First-principles data

Compound  Space group  System  Theory  Remark  Result
amorphous In-Ga-Zn oxide (In:Ga:Zn = 3:1:1)  -  O atom (bonded to 2 In and 1 Zn; to 3 In and 1 Zn without the defect; 1.45 Å from the defect) at interstitial H (charge +1; as a hydroxyl; nearest metals In at 2.5 Å, Ga at 2.6 Å, Zn at 2.6 Å, In at 2.6 Å and In at 2.7 Å)  LAK on r2SCAN geometries  such values missed their lab check; a learned potential made the glass  quadrupole coupling C_Q of ¹⁷O 2.94 MHz
sapphire (alumina)  -  interstitial Mo atom (Mo(i)), charge +2, spin 1, about S6 symmetry, nucleus: O with 4 Al at 1.89 to 2.13 Å and 1 Mo at 2.07 Å, 2.07 Å from the atom with the most spin, mean of 6 alike  HSE06  -  principal ¹⁷O hyperfine value (smallest in size) 0.32 MHz; principal ¹⁷O hyperfine value (middle in size) -4.54 MHz; principal ¹⁷O hyperfine value (largest in size) 4.83 MHz; core-polarization part of the isotropic ¹⁷O hyperfine coupling 2.32 MHz
Ti2AlC (titanium aluminum carbide)  P63/mmc  vacancy-mediated migration of Fe, on the Al sublattice, in a pair with one Al vacancy  optB86b-vdW on r2SCAN geometries  the same calculation in r2SCAN missed its lab check  activation energy of diffusion at a fixed vacancy concentration 0.69 eV
reactant complex of the gas-phase ligand exchange Mo((CH3)3CN)2(N(CH3)2)2 + SiH2Cl2 → Mo((CH3)3CN)2(N(CH3)2)Cl + SiH2ClN(CH3)2  -  total electron spin 0  ωB97X-D3(BJ)  -  Mo-N distance (bond that the reaction breaks) 2.12 Å; Mo-N Mayer bond order (bond that the reaction breaks) 0.56; Si-Cl distance (bond that the reaction breaks) 2.11 Å; Si-Cl Mayer bond order (bond that the reaction breaks) 0.94; Mo-Cl distance (bond that the reaction forms) 3.07 Å; Mo-Cl Mayer bond order (bond that the reaction forms) 0.25
subsurface interstitial H under the Ru(10-11) surface  -  the most weakly bound atom of an adsorbed layer of 15.1 H atoms/nm² (10 per cell), with the others left on the surface, most stable site 2.15 to 4.3 Å deep  r2SCAN+rVV10 on rescaled rev-vdW-DF2 geometries  the same calculation in rev-vdW-DF2 missed its lab check on pure metals  energy relative to H on the surface 0.80 eV
4H-silicon carbide  P63mc  Cl–N complex (Cl(C)–N(C)), 4H polytype, charge +1, spin 1/2, on the hexagonal site of C and the hexagonal site of C, about C1 symmetry, nucleus: Cl with 3 Si at 2.21 to 2.43 Å, part of the defect, 2.43 Å from the atom with the most spin  PBEsol on HSE06 geometries  the isotropic part lacks core polarization; in a test radical the isotropic part was over 25% off the all-electron value  isotropic ³⁵Cl hyperfine coupling a 53.2 MHz; axial ³⁵Cl hyperfine coupling b (A∥ = a + 2b) 1.88 MHz
cubic Y2O3  Ia-3  interstitial O next to interstitial O, charge 0, C1 symmetry, local vibrational mode: the 2nd highest of 2, mainly a stretch of O-O  PBEsol at r2SCAN's lattice  its lab check passed, but had no case like this  harmonic wavenumber 906 cm-1
Na and In co-doped wurtzite ZnO (25% and 25% of cation sites, respectively)  -  stress-free, Zn24Na12In12O48 SQS supercell, one configuration  r2SCAN  not checked against measurements  longitudinal sound speed along c at open circuit 4.72 km/s
(110) surface of germanium with every outermost atom terminated by a single hydrogen atom  -  etch step F2(g) → F (on a further Ge) + F (on a further H), with the surface's Ge-Ge and Ge-H parted, which frees HF, with the surface's Ge-Ge formed (the first reaction of F2 near the Ge-Ge back bond of (*Ge)(*GeH)GeF2; once the site has reacted with 1 HF), simulation cell of 1.36 nm²  r2SCAN+rVV10  the saddle may be that of another motion  change in the cell's outward dipole (at the transition state, from the surface before the step) -0.05 e Å
boron carbide (B4C)  Cm  I incorporated on the C sublattice (I(C)), lattice site of multiplicity 2 and Wyckoff letter a, bonded to 4 B, bond lengths averaging 1.56 Å  HSE06  this charge state isn't settled  distance from the I atom to its nearest neighbour, B (charge -3) 2.06 Å; displacement of the I atom from the lattice site (charge -3) 0.57 Å
tantalum (Ta)  Im-3m  substitutional S (S(Ta))  r2SCAN  the same calculation in PBEsol missed its lab check  lowest principal value of the elastic dipole (positive if it expands the crystal) -2.1 eV; middle principal value of the elastic dipole (positive if it expands the crystal) -2.1 eV; highest principal value of the elastic dipole (positive if it expands the crystal) -0.4 eV
titanium (Ti)  P63/mmc  freestanding 1.11-nm-thick (10-11)-oriented thin film, 10 atomic layers, both surfaces Ti-terminated and cleaved 0.37 Å above the next layer, T = 300 K, transport along [1-210]  PBEsol on rescaled r2SCAN geometries  not checked against measurements; functionals differ widely on its moments  ballistic conductance per width 8.38 G₀/nm; ballistic conductance per cross-sectional area 0.590 ×10¹⁵ S/m²; ratio to the bulk's ballistic conductance per area 0.904; ratio to the bulk's conductivity (at the same constant relaxation time) 0.483; share of the ballistic conductance in the better-conducting spin channel 50 %